Calculated properties

Crystal, Symmetry, Theory, Density of states within about 0.4 eV of the Fermi level [states/eV per atom]
YRu4Pb6, I-42m, AM05, 0.705